{"compound": "Ru2ZnGe", "space_group": "P4/mmm", "system": "(110) surface, 4.2 Å film", "method": "vdW-DF-cx", "density of states within about 0.2 eV of the Fermi level [states/eV per atom]": 1.527}
{"compound": "AlBNP", "space_group": "P-6m2", "method": "PBE+D3(BJ)", "lattice constant a [Å]": 3.157, "lattice constant c [Å]": 6.515, "density [g/cm³]": 2.445, "mean distance to the nearest neighbour [Å]": 1.823, "mean distance from Al to its 3 nearest neighbours [Å]": 1.823}
{"compound": "NaLiNb2O6", "space_group": "R3", "method": "AM05", "formation energy [eV per atom]": -2.55}
{"compound": "NiAs-type ZrTe", "space_group": "P63/mmc", "method": "MACE-MPA-0 (machine-learned potential)", "formation energy [eV per atom]": -0.87}
{"compound": "ZrMoN2(11-20) surface", "space_group": "P-6m2", "system": "film thickness 4.5 Å", "method": "DFT (PBEsol)", "work function [eV]": 3.55}
{"compound": "rutile vanadium dioxide(001) surface", "space_group": "P42/mnm", "system": "film thickness 7.0 Å", "method": "DFT (LDA)", "remark": "doubtful", "work function [eV]": 4.56, "observed": "VO2 (P21/c): work function = 4.81 eV"}
{"compound": "Sc2In2AlGaN6", "space_group": "Pmm2", "system": "In-site Hg (site 2 of 2), 1 out of 4", "method": "DFT (PBE)", "remark": "doubtful: the moment doesn't fit the electron count, so bands are partly filled on this k-mesh", "theoretical widest gap near the Fermi level [eV]": 0.825, "theoretical gap between filled and empty levels [eV]": 0.000}
{"compound": "CaAsP2", "space_group": "C2/m", "method": "optB88-vdW", "density of states within about 0.4 eV of the Fermi level [states/eV per atom]": 0.083, "energy of mixing from CaAs3 and CaP3 in the C2/m structure [meV/atom]": 36.65}
{"compound": "InSn(10-10) surface", "space_group": "P63/mmc", "system": "film thickness 4.0 Å", "method": "DFT (PBE)", "surface energy [J/m²]": 0.38}
{"compound": "TiPtSe4", "space_group": "P-3m1", "system": "Se-site As (next to 3 Ti), x_As = 6.25%", "method": "PBE+D3(BJ)", "density of states within about 0.4 eV of the Fermi level [states/eV per atom]": 0.271}
{"compound": "aluminum nitride", "method": "DFT (PBE)", "lattice constant a [Å]": 3.129, "lattice constant c [Å]": 5.016, "density [g/cm³]": 3.201, "mean distance to the nearest neighbour [Å]": 1.902, "mean distance from Al to its 4 nearest neighbours [Å]": 1.905, "observed": "a = 3.111, c = 4.978 Å, density = 3.3 g/cm³ (ceramic, 99% purity)"}
{"compound": "SnPt2S3Se3", "space_group": "Cm", "system": "2D form, 1L", "method": "PBE+D3(BJ)", "remark": "doubtful", "ionization energy [eV]": 5.52}
{"compound": "Ta3Nb3C2N4", "space_group": "C2", "method": "BLYP", "remark": "doubtful: it includes the strain energy of another functional's geometry", "formation energy [eV per atom]": -0.99}
{"compound": "magnesium metasilicate(100) surface", "space_group": "C2/m", "system": "film thickness 18.8 Å", "method": "DFT (PBEsol)", "ionization energy [eV]": 7.73}
{"compound": "OsSbSe", "space_group": "P21/c", "system": "(001) surface, 5.9 Å film", "method": "DFT (PBE)", "theoretical band gap [eV]": 0.00}
{"compound": "YPtGa3", "space_group": "I-4m2", "system": "(100) surface, 4.1 Å film", "method": "DFT (PBEsol)", "surface energy [J/m²]": 1.27}